Compound; Case; Functional; Remark; Result
Pd at the Mo Σ3 (111) symmetric tilt GB with [11̄0] tilt axis (bcc); one solute atom per 0.69 nm²; DFT-PBEsol; the same calculation in r2SCAN missed its lab check; lowest segregation energy, referenced to a substitutional site in bulk Mo (negative values favour segregation) -1.20 eV
the gas-phase oxidative addition Ir(EtCp) + CH3OH → IrH(CH3O)(EtCp); -; r2SCAN-D4//ωB97X-D3(BJ); "the same calculation in ωB97M-V missed its lab check on activation energies; strong spin-orbit coupling is left out"; transition-state enthalpy relative to the separated reactants at 298 K for the triplet pathway -64.2 kJ/mol
dried a-SiO₂ with strained, exposed Si atoms and 1.4 free OH groups per nm²; "C atom (in C3H8N; bonded to 3 H and N) of reacted Zr(NEtMe)4 (split into C9H24N3Zr (on O and Si) and C3H8N (on Si)), coverage 0.69 per nm²"; r2SCAN ΔSCF on r2SCAN+rVV10 geometries; "not checked against measurements; one small patch, and a learned potential made the glass; the surface is metastable, as it has a lower form; other products may be lower"; "C 1s core-electron binding energy shift ΔCEBE relative to C with 3 H and N as bonded neighbours in Zr(NEtMe)4 vapour -0.52 eV; initial-state part of the C 1s shift (relative to C bonded to 3 H and N in gaseous Zr(NEtMe)4) -0.08 eV; final-state (screening) part of the C 1s shift (relative to C bonded to 3 H and N in gaseous Zr(NEtMe)4) -0.44 eV"
amorphous HfO₂ with 6.7 OH/nm²; "reaction O-[C4H12NSi]* + HfCpCl3 → O-Hf(C5H5)Cl2* + [C4H12NSi]Cl (HfCpCl3 = trichloro(cyclopentadienyl)hafnium) at a full inhibitor layer of bis(dimethylamino)dimethylsilane (bound by SiMe2(NMe2)2 + H* → SiC4H12N* + C2H7N; 1.7 per nm²), 1.19 nm² cell, gas at 10 Pa"; transition-state theory on ωB97M-V//r2SCAN+rVV10; "not checked against measurements; an unconfirmed saddle; one patch of a glass that a learned potential made; with estimated vibrations"; log10 of the rate constant from the adsorbed state in s⁻¹ at 250 °C -6.1
clean TiN(100) surface; "(1-ethyl-1,4-cyclohexadiene)(ethylbenzene)ruthenium adsorbed on a full inhibitor layer of acetylacetone (enol) (bound by Hacac → C5H7O2* + ½ H2; 3.4 per nm²), 1.78 nm² cell, gas at 10 Pa"; transition-state theory on rev-vdW-DF2//r2SCAN+rVV10; "not checked against measurements; with estimated vibrations"; log10(equilibrium coverage) of the molecularly adsorbed species at 250 °C, as a fraction of sites and with reactions neglected -10.3
the reaction CHCHCHC* → CHCHC* + CH* on Co/Si-terminated CoSi(100); -; harmonic transition-state theory on rev-vdW-DF2; this method missed its lab check on barriers; "log10 k_fwd (s⁻¹) at 200 °C -1.8; log10 k_fwd (s⁻¹) at 300 °C 0.9; log10 k_fwd (s⁻¹) at 400 °C 2.8; log10 kb (s⁻¹ per site, unit coverages) at 300 °C 5.3"
an isolated pair of neutral Hf and Os atoms; lowest electronic state found, head-on collision, by centre-of-mass energy; scalar-relativistic Hartree-Fock; not checked against measurements; "minimum interatomic separation R_min in a collision at 300 eV 0.978 angstrom; minimum interatomic separation R_min in a collision at 1000 eV 0.756 angstrom; minimum interatomic separation R_min in a collision at 3000 eV 0.577 angstrom"
In on Si's site near the interface of SiO2 on Si(001); 3.6 Å into the Si from interface 1; HISS; "one site in one model; the same calculation in HSE06 missed its lab check"; trap energy ET − EV for the 0/-1 transition, referenced to the Si valence band 0.31 eV
an adlayer of atomic Mo on Mo/N-terminated β-Mo2N(001); 1.08 nm² cell; RPBE//rev-vdW-DF2; "not checked against measurements; at best metastable in rev-vdW-DF2"; average formation energy per adsorbate at a coverage of 20.4 nm⁻², relative to bulk Mo 0.58 eV
reaction of adsorbed SiH₄ with adsorbed Br to form adsorbed SiH₃ and adsorbed HBr on the Si-terminated (112) surface of MoSi₂ in the tetragonal structure; -; optB88-vdW//rev-vdW-DF2; not checked against measurements; energy change of the surface reaction, each species adsorbed on its own 0.76 eV
clean MgO(100) surface; reaction Mg* + 2 HCl(g) + CO(g) → Mg vacancy holding 2 H + MgCl2(CO)(g) at a top Mg atom (originally bonded to 5 O), 1.41 nm² cell; rev-vdW-DF2//r2SCAN+rVV10; not checked against measurements; ΔE_overall per atom removed 0.62 eV
the gas-phase reaction W(O)HBr3 → WOBr2 + HBr; -; CCSD(T)//PBE0-D3(BJ); "not checked against measurements; a ground state's spin is unsure"; 298 K reaction enthalpy 155.0 kJ/mol
amorphous In-Ga-Zn oxide (In:Ga:Zn = 1:1:2); "Zn atom (with a share of the trapped electrons; neighbours O at 1.94, 1.96 and 2.16 Å; nearest metal Zn at 2.53 Å; 2.77 Å from the defect) at interstitial H (charge -1; as a hydroxyl; nearest metals Ga at 2.5 Å, Zn at 2.8 Å, In at 2.9 Å, Ga at 3.0 Å and Zn at 3.3 Å)"; DFT-r2SCAN; "a learned potential made the glass; metals trap two of the electrons, and in HSE06 such forms are almost never as stable as charge +1; includes a lasting rearrangement of the glass"; increase in s-electron count within the atomic sphere relative to the same atom without the defect 0.09
melt-quenched amorphous InGaZnO₄ (quench rate 3 K/ps); O atom (bonded to 2 In and 2 Zn at 1.96 to 2.33 Å), defect-free, quenched sample 3; DFT-r2SCAN; "such values missed their lab check; a learned potential made the glass; the sign means little, as η is near 1"; "¹⁷O C_Q -2.22 MHz; electric-field-gradient (EFG) asymmetry η 0.96"
silicon (Si); nearest-neighbor Va_Si–Clᵢ pair, net spin 0 μB at charge +1 and 1 μB at charge 0; DFT-r2SCAN; "may be a broken-symmetry spin state; this method missed its lab check"; "charge-state transition level (+/0) referenced to the VBM 0.47 eV; charge-state transition level (+/0) under the CBM 0.30 eV"
Y/Nb co-substituted Pca2₁ HfO₂ (Y on 12.5% of cation sites, Nb on 12.5% of cation sites); stress-free, one quasi-random Hf24Y4Nb4O64 cell, lowest unconstrained path found for polarization reversal in 32 formula units; r2SCAN+rVV10; not checked against measurements; ferroelectric switching barrier 35.9 meV per formula unit